First-principles data

Calculations on Sc_Si in sinoite (disilicon dinitride oxide) (energetically preferred configuration in each charge state) with DD-r2SCAN (remark: the supercell may bias an open shell's anisotropy; not checked against measurements) yield a formation energy sensitivity to equibiaxial tensile strain in the (001) plane for the defect with charge 0, ∂E_form/∂ε of -201 meV/% and a ∂E_form/∂ε for [100] uniaxial loading with free lateral relaxation, tensile strain positive, charge 0 of -133 meV/%.
With DD-r2SCAN, we obtain for C on Al's site next to La on Al's site in α-Al2O3 [R-3c] (in its lowest form at each charge) (remark: the supercell may bias an open shell's anisotropy; not checked against measurements) a formation energy sensitivity to equibiaxial tensile strain in the (001) plane for the defect with charge 0, ∂E_form/∂ε of -740 meV/%, a dE_f/dε for uniaxial stress ∥ [100] (ε > 0 in tension, q = 0, min. over orientations) of -368 meV/% and a strain sensitivity of the defect formation energy under [100] uniaxial tensile stress, signed maximum over orientations (q = 0) of -190 meV/%.
Calculations on Al on Hf's site next to Ti on Hf's site in HfO2 [Pca21] (in its lowest form at each charge) with HSE (remark: the pair may not be bound; the supercell may bias an open shell's anisotropy; not checked against measurements) yield a strain derivative of the defect formation energy, dE_f/dε, for biaxial tension in the (001) plane, q = -2, EF at the VBM of -25 meV/% and a strain derivative of the defect formation energy under uniaxial tension along [100], charge state -2, Fermi level at the VBM of -23 meV/%.
Calculations on a nearest-neighbor Hᵢ–La_Hf pair in zircon-type hafnium(IV) silicate (energetically preferred configuration in each charge state) with HSE (remark: the supercell may bias an open shell's anisotropy; not checked against measurements) yield a strain derivative of the defect formation energy, dE_f/dε, for biaxial tension in the (001) plane, q = +1, EF at the VBM of -311 meV/%, a strain sensitivity of the defect formation energy under [100] uniaxial tensile stress, signed minimum over orientations (q = +1, Fermi level at VBM) of -180 meV/% and a max ∂E_form/∂ε for [100] uniaxial stress, tension positive, maximum taken over orientations, charge state q = +1, εF = VBM of -116 meV/%.
With r²SCAN, we obtain for a nearest-neighbor S_O–Fe_Ga pair in β-gallium sesquioxide [C2/m] (energetically preferred configuration in each charge state) (remark: the supercell may bias an open shell's anisotropy; not checked against measurements) a strain derivative of the defect formation energy, dE_f/dε, for biaxial tension in the (001) plane, q = +2, EF at the VBM of -122 meV/% and a strain derivative of the defect formation energy under uniaxial tension along [100], charge state +2, Fermi level at the VBM of 25 meV/%.
Calculations on Sc on Zr's site next to Ta on Zr's site in monoclinic ZrO2 [P21/c] (in its lowest form at each charge) with r²SCAN (remark: the supercell may bias an open shell's anisotropy; not checked against measurements) yield a strain derivative of the defect formation energy, dE_f/dε, for biaxial tension in the (001) plane, q = -1, EF at the VBM of 34 meV/% and a strain derivative of the defect formation energy under uniaxial tension along [100], charge state -1, Fermi level at the VBM of -29 meV/%.
With DD-r2SCAN, we obtain for a nearest-neighbor Na_Mg–N_O pair in MgO (magnesium monoxide) [Fm-3m] (energetically preferred configuration in each charge state) (remark: the supercell may bias an open shell's anisotropy; not checked against measurements) a lowest (most negative or least positive) strain derivative of the formation energy among defect orientations, (001) biaxial tension, charge state -1, Fermi level at the valence band maximum of -139 meV/%, a max. slope of formation energy vs. (001) biaxial tensile strain across orientational variants of the defect, q = -1, EF = VBM of -128 meV/%, a strain sensitivity of the defect formation energy under [110] uniaxial tensile stress, signed minimum over orientations (q = -1, Fermi level at VBM) of -65 meV/% and a max ∂E_form/∂ε for [110] uniaxial stress, tension positive, maximum taken over orientations, charge state q = -1, εF = VBM of -60 meV/%.
With HSEsol, we obtain for a nearest-neighbor P_Si–Mg_Si pair in alpha-quartz silicon(IV) oxide [P3₂21] (energetically preferred configuration in each charge state) (remark: the supercell may bias an open shell's anisotropy; not checked against measurements) a formation energy sensitivity to equibiaxial tensile strain in the (001) plane for the defect with charge 0, ∂E_form/∂ε of -36 meV/%, a dE_f/dε for uniaxial stress ∥ [100] (ε > 0 in tension, q = 0, min. over orientations) of -44 meV/% and a strain sensitivity of the defect formation energy under [100] uniaxial tensile stress, signed maximum over orientations (q = 0) of 26 meV/%.
With HSE, we obtain for C on Si's site next to a vacancy of Si in beta-Si3N4 [P63/m] (in its lowest form at each charge) (remark: the spin is unsure; the supercell may bias an open shell's anisotropy; not checked against measurements) a formation energy sensitivity to equibiaxial tensile strain in the (001) plane for the defect with charge 0, ∂E_form/∂ε of -90 meV/%, a dE_f/dε for uniaxial stress ∥ [100] (ε > 0 in tension, q = 0, min. over orientations) of -179 meV/% and a strain sensitivity of the defect formation energy under [100] uniaxial tensile stress, signed maximum over orientations (q = 0) of 137 meV/%.
With HSE, we obtain for C on O's site next to W on In's site in bixbyite In2O3 [Ia-3] (in its lowest form at each charge) (remark: not checked against measurements) a lowest (most negative or least positive) strain derivative of the formation energy among defect orientations, (001) biaxial tension, charge state +3, Fermi level at the valence band maximum of -95 meV/%, a max. slope of formation energy vs. (001) biaxial tensile strain across orientational variants of the defect, q = +3, EF = VBM of -3 meV/%, a strain sensitivity of the defect formation energy under [110] uniaxial tensile stress, signed minimum over orientations (q = +3, Fermi level at VBM) of -56 meV/% and a max ∂E_form/∂ε for [110] uniaxial stress, tension positive, maximum taken over orientations, charge state q = +3, εF = VBM of 26 meV/%.
With r²SCAN, we obtain for vanadium at the aluminum position in rhombohedral lanthanum aluminium oxide (energetically preferred configuration in each charge state) (remark: rough, as the host's stress is far from linear; the supercell may bias an open shell's anisotropy; not checked against measurements) a strain derivative of the defect formation energy, dE_f/dε, for biaxial tension in the (001) plane, q = +1, EF at the VBM of -74 meV/%, a strain sensitivity of the defect formation energy under [100] uniaxial tensile stress, signed minimum over orientations (q = +1, Fermi level at VBM) of -23 meV/% and a max ∂E_form/∂ε for [100] uniaxial stress, tension positive, maximum taken over orientations, charge state q = +1, εF = VBM of -11 meV/%.
Calculations on Zn on Ta's site in rock-salt TaC [Fm-3m] with r²SCAN (remark: not checked against measurements) yield a biaxial strain coefficient of the formation energy, (001) plane, tensile strain positive of 12 meV/% and a strain derivative of the defect formation energy under uniaxial tension along [100] of 5 meV/%.